Calculations on NbMoRuCo (Pmmm, No. 47) ((001)-plane biaxial strain: +2.4%) with DFT (PBEsol) yield a density of states within about 0.2 eV of the Fermi level of 1.177 states/eV per atom, a mean Fermi velocity of 4.095 10⁵ m/s and a mean in-plane stress, positive in tension of 3.988 GPa. Calculations on ordered InAl0.5Ga0.5NAs (Fmm2, No. 42) with DFT (PBE) yield a density of states within about 0.2 eV of the Fermi level of 0.239 states/eV per atom. Calculations on LaTiO2Se (P4/mmm, No. 123) (lattice fixed to that of LaTiO2S) with PW91+U yield a density of states within about 0.2 eV of the Fermi level of 0.354 states/eV per atom. With DFT (r2SCAN), we obtain for LaScN2 (P4/mmm, No. 123) (lattice fixed to that of LaLuN2) (remark: doubtful) a density of states within about 0.2 eV of the Fermi level of 0.049 states/eV per atom. With DFT (LDA), we obtain for MgMn2SbBi (P3m1, No. 156) a density of states within about 0.2 eV of the Fermi level of 1.115 states/eV per atom, a spin polarisation near the Fermi level of 6.72 % and a largest spin moment on one atom of 0.530 μB. With DFT (PBEsol), we obtain for SrAl4 (I4/mmm) (+3% biaxial strain in the (110) plane, other dimensions held) a density of states within about 0.2 eV of the Fermi level of 0.283 states/eV per atom, an energy relative to the unstrained cell of 16.38 meV/atom and a mean in-plane stress, positive in tension of 3.795 GPa. Calculations on CdGe2SnO5 (P3m1, No. 156) with rVV10 yield a density of states within about 0.2 eV of the Fermi level of 0.095 states/eV per atom. With DFT (PBE), we obtain for ZrZn3 (P63/mmc) a density of states within about 0.2 eV of the Fermi level of 0.431 states/eV per atom. With rev-vdW-DF2, we obtain for NbWAsP3 (Cm, No. 8) ((001)-plane biaxial strain: +2.4%) a density of states within about 0.2 eV of the Fermi level of 0.463 states/eV per atom, an energy relative to the unstrained cell of 14.21 meV/atom and a mean in-plane stress, positive in tension of 5.352 GPa. Calculations on C16 Zr2Ni (I4/mcm, No. 140) ((100)-plane biaxial strain: +1.5%) with DFT (r2SCAN) yield a density of states within about 0.2 eV of the Fermi level of 0.941 states/eV per atom, an energy relative to the unstrained cell of 2.480 meV/atom and a mean in-plane stress, positive in tension of 1.403 GPa. Calculations on Co2PtNi5 (P4/mmm, No. 123) with DFT (r2SCAN) yield a density of states within about 0.2 eV of the Fermi level of 0.962 states/eV per atom, a spin polarisation near the Fermi level of -71.50 % and a largest spin moment on one atom of 2.026 μB. With DFT (LDA), we obtain for T-lanthanum copper oxide (I4/mmm, No. 139) (uniaxial strain ε = +1% along [001]) a density of states within about 0.2 eV of the Fermi level of 0.159 states/eV per atom. With DFT (PBE), we obtain for Ni2ZnGe (Fm-3m) a density of states within about 0.2 eV of the Fermi level of 0.475 states/eV per atom and a mean Fermi velocity of 6.395 10⁵ m/s. With WC, we obtain for SiPb (I-4m2, No. 119) a density of states within about 0.2 eV of the Fermi level of 0.491 states/eV per atom and a mean Fermi velocity of 11.36 10⁵ m/s. With DFT (PBE), we obtain for Al3Ta3C4 (P-3m1, No. 164) (pressurized to 5 GPa) a density of states within about 0.2 eV of the Fermi level of 0.627 states/eV per atom. Calculations on NbMoTe4 (P-6m2, No. 187) with rVV10 yield a density of states within about 0.2 eV of the Fermi level of 0.550 states/eV per atom. With DFT (LDA), we obtain for CdSiCSe (P3m1, No. 156) a density of states within about 0.2 eV of the Fermi level of 0.319 states/eV per atom and a mean Fermi velocity of 3.093 10⁵ m/s. Calculations on WTiSe4 (P-6m2, No. 187) with DFT (LDA) (remark: doubtful) yield a density of states within about 0.2 eV of the Fermi level of 0.233 states/eV per atom. With vdW-DF-C09, we obtain for CrVS4 (P-6m2, No. 187) (applied [11-20]–[0001] shear of +4.5%) a density of states within about 0.2 eV of the Fermi level of 0.454 states/eV per atom, a spin polarisation near the Fermi level of -13.45 %, a largest spin moment on one atom of 0.361 μB, an energy relative to the unstrained cell of 1.871 meV/atom and a shear stress of 0.755 GPa. Calculations on gold (Au) (Im-3m, No. 229) with PW91 yield a density of states within about 0.2 eV of the Fermi level of 0.293 states/eV per atom, a mean Fermi velocity of 13.75 10⁵ m/s, an elastic constant C11 of 132.8 GPa, an elastic constant C12 of 142.3 GPa and an elastic constant C44 of 53.33 GPa. With PBE+D3(BJ), we obtain for Si4C3Ge (Amm2) a density of states within about 0.2 eV of the Fermi level of 0.100 states/eV per atom. Calculations on Ga3AlNAs3 (Cm, No. 8) with AM05 (remark: doubtful) yield a density of states within about 0.2 eV of the Fermi level of 0.045 states/eV per atom. Calculations on In4N3As (Amm2, No. 38) ((010)-plane biaxial strain: +1%) with DFT (PBE) yield a density of states within about 0.2 eV of the Fermi level of 0.124 states/eV per atom, an energy relative to the unstrained cell of 1.678 meV/atom and a mean in-plane stress, positive in tension of 1.495 GPa. Calculations on AgCuAl3 (Cm, No. 8) (uniaxial strain ε = +0.8% along [100]) with DFT (LDA) yield a density of states within about 0.2 eV of the Fermi level of 0.310 states/eV per atom, an energy relative to the unstrained cell of 0.330 meV/atom and a uniaxial stress, positive in tension of 0.881 GPa.